DFT results

Ge7SiAs8Se8 in No. 43 was studied in r²SCAN+rVV10, where its ΔEf equals -0.20 eV per atom.